First-principles data

Calculations on TaNbZn2 in P4/mmm, tetragonal with LDA (remark: doubtful) yield a mean Fermi velocity of 5.645 10⁵ m/s.

With LDA, we obtain for La3Ge in Pm-3m, cubic (on the lattice of La3Sn) (remark: doubtful) a mean Fermi velocity of 3.600 10⁵ m/s.

With MS-B86bl, we obtain for CV2 in P-3m1, trigonal (-1.2% uniaxial strain along [11-20]) (remark: doubtful) a mean Fermi velocity of 2.242 10⁵ m/s.

With GGA-PBEsol, we obtain for LiGa2Ge in P4/mmm, tetragonal (remark: doubtful) a mean Fermi velocity of 12.66 10⁵ m/s.

Calculations on PtCd3 in P4/mmm, tetragonal with GGA-PBEsol (remark: doubtful) yield a mean Fermi velocity of 8.566 10⁵ m/s.

Calculations on CdSnSe2 in P4/mmm with LDA (VWN) (remark: doubtful) yield a mean Fermi velocity of 7.184 10⁵ m/s.

With HSEsol, we obtain for Ni2CuGa in P4/mmm, tetragonal (remark: doubtful) a mean Fermi velocity of 5.843 10⁵ m/s.

Calculations on W2IrRu in Cmmm with rSCAN (remark: doubtful) yield a mean Fermi velocity of 5.712 10⁵ m/s.

Calculations on RhPd3 in I4/mmm, tetragonal with GGA-PBEsol yield a mean Fermi velocity of 2.682 10⁵ m/s, a spin polarisation near the Fermi level of 3.11 %, a resistivity times mean free path, ρλ (mean over directions) of 5.102 10⁻¹⁶ Ω m², a resistivity times mean free path, ρλ (in the basal plane) of 4.764 10⁻¹⁶ Ω m² and a resistivity times mean free path, ρλ (along c) of 5.947 10⁻¹⁶ Ω m².

With MS-PBEl, we obtain for ZrZnAl2 in P4/mmm, tetragonal (remark: doubtful) a mean Fermi velocity of 8.157 10⁵ m/s.

Calculations on Nb2MoZn in P4/mmm, tetragonal with HSEsol (remark: doubtful) yield a mean Fermi velocity of 5.258 10⁵ m/s.

Calculations on VPt in P4/mmm, tetragonal with r²SCAN yield a mean Fermi velocity of 4.882 10⁵ m/s, a shear modulus (Hill average) of 148.9 GPa, a Young's modulus (Hill average) of 376.3 GPa, an energy relative to the Pmma structure of -18.15 meV/atom, a Poisson's ratio (Hill average) of 0.264 and a longitudinal speed of sound in a polycrystal of 5.647 km/s.